Computed values

r2SCAN meta-GGA predicts that Ca5Pd2Ge (space group I4/mcm, no. 140) has a log moment slope with log volume of -1.98 and a hydrostatic bulk modulus of 40.9 GPa.